W(110) precovered with 0.5 ML O in threefold hollow sites (2×1), with 10.6 F/nm² then adsorbed, periodic surface cell, 1.13 nm² in area / r2SCAN+rVV10 (remark: a rebuilt layer, which a real surface needn't reach; from a provisional projection) / bond-averaged ICOHP before surface treatment for the surviving backbonds to O and W of a surface W atom to which the treatment attaches 1 F -2.69 eV / mean back-bond ICOHP after the modification step for surface tungsten bearing 1 added F (intact bonds to oxygen and tungsten only) -2.63 eV